Computed values

bare monoclinic HfO2(-111), surface Hf atom (bonded to 6 O, and to N of the adsorbate; 0.8 Å below the adsorbate-free surface's top heavy atom) beside the adsorbed product of the step SiH2(NEt2)2 → SiH2(NEt2)* + NEt2*, coverage 0.76 per nm²
functional: r²SCAN on r²SCAN+rVV10 geometries
remark: the product may have lower forms
Bader effective charge of hafnium in the ground state: 2.61 e
Bader charge on core-ionised Hf, counting the hole's positive charge: 2.69 e